the (110) cubic Mn-Ni-Sn compound MnNiSn surface in F-43m (10.2 Å thin film) was studied in PBEsol+DMFT, where its maximum PM-phase persistent d-shell moment equals 3.889 μB and its instantaneous d-shell moment (maximum over sites) equals 3.975 μB. The (010) surface of BaScCuSe3 in P21/m (4.0 Å film) was studied in r2SCAN, where its valence band maximum below the vacuum level equals 5.11 eV. Within LDA, the (11-20) face of hexagonal TiCrAlC (titanium chromium aluminum carbide) in P-6m2 (4.4 Å thin film) is found to have a calculated electronic band gap of 0.00 eV. Within PBEsol, the (001) orthorhombic Au-Ag compound AuAg3 surface in Cmcm (7.1 Å thin film) (remark: doubtful: the k-mesh, or the interpolation on it, may be too coarse) is found to have a work function φ of 4.93 eV. A (110) film of Sc2FePt (about 11 Å thick, with Cu for the outermost Fe) was studied in HSE06, where its calculated electronic band gap equals 0.00 eV. orthorhombic Ca-Ni-Ga compound CaNiGa4 in Pmma was studied in PBEsol, where its incompressibility equals 73 GPa. Within PBEsol, the (100) tetragonal W-Rh compound WRh8 surface in I4/mmm (8.1 Å thin film) is found to have an average DOS within approximately ±0.2 eV of the Fermi level of 1.170 states/eV per atom. Within LDA, In substituting for Sn in hexagonal Mn3Sn in P63/mmc (1 in 6) (remark: doubtful: the result may owe much to the strain of another method's geometry) is found to have an average DOS within approximately ±0.4 eV of the Fermi level of 0.989 states/eV per atom, a degree of spin polarisation around E_F of -38.10 %, a total spin magnetic moment of the cell of 58.83 μB and a highest spin magnetic moment among all atomic sites of 3.426 μB.